First-principles data

optB88-vdW//r2SCAN+rVV10 predicts that bis(ethylcyclopentadienyl)ruthenium adsorbed on a full inhibitor layer of butanal (bound by butanal → C4H7O* + ½ H2; 6.1 per nm²) on clean Co(0001) (1.47 nm² cell) (remark: not checked against measurements) has an E_ads of the molecule (negative = bound) of -0.68 eV.
HSE06-D3(BJ)//r2SCAN+rVV10 gives TiCl4 adsorbed on a full inhibitor layer of acetic acid (bound by AcOH + OH* → C2H3O2* + H2O; 4.1 per nm²), less one molecule per cell, on amorphous TiO2 with 4.1 OH per nm² (1.46 nm² cell) (remark: not checked against measurements; one patch of a glass that a learned potential made) an E_ads of the molecule (negative = bound) of -0.97 eV.
rev-vdW-DF2//r2SCAN+rVV10 predicts that RuO4 adsorbed on a full inhibitor layer of ethanethiol (bound by EtSH → C2H5S* + ½ H2; 5.0 per nm²) on clean TiN(100) (1.78 nm² cell) (remark: not checked against measurements; the adsorbed precursor is ionized, so this holds only at about one per cell) has an E_ads of the molecule (negative = bound) of -0.57 eV.
optB88-vdW//r2SCAN+rVV10 gives MoO2Cl2 adsorbed on a full inhibitor layer of methanesulfonic acid (bound by MeSO3H + NH2* → CH3SO3* + NH3; 3.4 per nm²), less one molecule per cell, on amorphous Si3N4 with surface densities of 4.3 NH2 and 4.3 NH per nm² (1.16 nm² cell) (remark: not checked against measurements; one patch of a glass that a learned potential made; the slab has a lower form) an E_ads of the molecule (negative = bound) of -1.11 eV.